DFT results

At the DFT (LDA) level, MoFeAl6 [C2/m, monoclinic] (under biaxial strain of -2.4% in the (100) plane) shows a near-Fermi-level density of states (DOS, window half-width ≈ 0.2 eV) of 0.524 states/eV per atom, a ΔE vs. the undeformed cell of 16.32 meV atom⁻¹ and a ⟨σ_∥⟩ (tension positive) of -8.318 GPa.

At the DFT-PBE level, Mg2AgGe [F-43m, cubic] shows a near-Fermi-level density of states (DOS, window half-width ≈ 0.2 eV) of 0.486 states/eV per atom and a Fermi-surface average of v_F of 8.361 10⁵ m/s.

At the DFT-PBEsol level, copper germanide [P-6m2, hexagonal] (under biaxial strain of +1.5% in the (0001) plane) shows a near-Fermi-level density of states (DOS, window half-width ≈ 0.2 eV) of 0.289 states/eV per atom, a Fermi-surface average of v_F of 9.645 10⁵ m/s and a ⟨σ_∥⟩ (tension positive) of 2.812 GPa.

According to DFT-PBEsol, TlAsGe2N4 [I-4] has a near-Fermi-level density of states (DOS, window half-width ≈ 0.2 eV) of 0.678 states/eV per atom.

At the DFT (LDA) level, In2PBi [P3m1] shows a near-Fermi-level density of states (DOS, window half-width ≈ 0.2 eV) of 0.151 states/eV per atom and a Fermi-surface average of v_F of 3.350 10⁵ m/s.

According to PW91, ScRuP [P-62m, hexagonal] (under biaxial strain of +2% in the (0001) plane) has a near-Fermi-level density of states (DOS, window half-width ≈ 0.2 eV) of 0.354 states/eV per atom.

According to DFT-PBEsol, fluorite-type germanium oxide has a near-Fermi-level density of states (DOS, window half-width ≈ 0.2 eV) of 0.106 states/eV per atom and a relative energy vs. the Fd-3m polymorph of 443.1 meV atom⁻¹.

At the DFT (LDA) level, Mn2Co3Pt [Cmmm, orthorhombic] shows a near-Fermi-level density of states (DOS, window half-width ≈ 0.2 eV) of 1.512 states/eV per atom, a spin polarization near the Fermi level of 7.50 % and a largest on-site spin moment of 2.520 μB.